| Crystal | Space group | Theory | Remark | Result |
|---|---|---|---|---|
| Ag3AuAl | Cm | PET-OMAD-S (machine-learned potential) | - | Voigt–Reuss–Hill shear modulus 19.17 GPa; polycrystalline Young's modulus (Hill) 54.50 GPa; highest zone-center phonon frequency of the computed cell 266.9 cm-1; mixing enthalpy with respect to I4/m Au₄Al and I4/m Ag₄Al -17.61 meV atom⁻¹; νH 0.421; vL (polycrystal) 3.562 km/s |
| La₂InFeO₆ | R-3 | SevenNet-l3i5 (machine-learned potential) | not the ground state | Voigt–Reuss–Hill shear modulus 34.75 GPa; polycrystalline Young's modulus (Hill) 94.57 GPa; C11 201.1 GPa; C12 107.5 GPa; C13 58.13 GPa; C33 179.9 GPa |
| Tl₂AlH₅ | P4/mmm | LDA | - | Voigt–Reuss–Hill shear modulus 13.95 GPa; polycrystalline Young's modulus (Hill) 36.36 GPa; C11 56.56 GPa; C12 1.52 GPa; C13 25.80 GPa |
| Ti2WCu6 | P6/mmm | PET-MAD-S 1.6 (machine-learned potential) | - | Voigt–Reuss–Hill shear modulus 60.58 GPa; polycrystalline Young's modulus (Hill) 160.3 GPa; C11 270.6 GPa; C12 106.7 GPa; C13 73.58 GPa; C33 306.5 GPa |
| Cd₂Zn₂SSe₃ | Amm2 | PET-MAD-S 1.6 (machine-learned potential) | - | Voigt–Reuss–Hill shear modulus 21.94 GPa; polycrystalline Young's modulus (Hill) 58.33 GPa; νH 0.329; vL (polycrystal) 4.058 km/s; aggregate shear-wave velocity VS 2.047 km/s; Debye temperature from elastic wave velocities 234.4 K |
| RbVSe₂ | I-4m2 | SevenNet-0 (machine-learned potential) | - | Voigt–Reuss–Hill shear modulus 9.54 GPa; polycrystalline Young's modulus (Hill) 25.01 GPa; C11 39.01 GPa; C12 6.28 GPa; C13 17.73 GPa; C33 40.46 GPa |
| Ga₃AlP₃Sb | Amm2 | MACE-MPA-0 (machine-learned potential) | - | Voigt–Reuss–Hill shear modulus 36.02 GPa; polycrystalline Young's modulus (Hill) 92.86 GPa; νH 0.289; Vickers hardness (empirical model) 5.439 GPa; vL (polycrystal) 5.444 km/s; aggregate shear-wave velocity VS 2.966 km/s |
| CdHg2Zn3Te6 | Pmm2 | PET-OMat-S+D3(BJ) (machine-learned potential) | - | Voigt–Reuss–Hill shear modulus 16.27 GPa; polycrystalline Young's modulus (Hill) 43.40 GPa; νH 0.334; vL (polycrystal) 3.168 km/s; aggregate shear-wave velocity VS 1.583 km/s; Debye temperature from elastic wave velocities 167.5 K |
| Hf₂RuSi₂ | Immm | SevenNet-0 (machine-learned potential) | - | Voigt–Reuss–Hill shear modulus 41.47 GPa; polycrystalline Young's modulus (Hill) 115.4 GPa; νH 0.392; vL (polycrystal) 4.747 km/s; aggregate shear-wave velocity VS 2.002 km/s; Debye temperature from elastic wave velocities 264.7 K |
| Cs₂CaGeCl₆ | Fm-3m | PET-MAD-S 1.6 (machine-learned potential) | - | Voigt–Reuss–Hill shear modulus 15.79 GPa; polycrystalline Young's modulus (Hill) 39.86 GPa; C11 58.74 GPa; C12 12.61 GPa; C44 12.20 GPa; νH 0.263 |
| Ca₃SeC₃ | P-6m2 | SevenNet-l3i5 (machine-learned potential) | - | Voigt–Reuss–Hill shear modulus 25.45 GPa; polycrystalline Young's modulus (Hill) 65.93 GPa; C11 90.80 GPa; C12 48.55 GPa; C13 23.00 GPa; C33 112.5 GPa |
| ZrTi₂O | Imma | SevenNet-l3i5 (machine-learned potential) | doubtful: the cells may differ in a second way, such as a distortion that only some of them made, so their differences needn't come from the stated change | Voigt–Reuss–Hill shear modulus 37.63 GPa; polycrystalline Young's modulus (Hill) 100.8 GPa; highest zone-center phonon frequency of the computed cell 402.6 cm-1; mixing enthalpy with respect to R-3c Zr₃O and R-3c Ti₃O 5.984 meV atom⁻¹ |